| formula | symmetry | system | theory | minimum Si–Si separation [Å] |
|---|---|---|---|---|
| Ga13Si2Al5B5As25 | P1 | long dopant–dopant distance | DFT-PBEsol | 6.560 |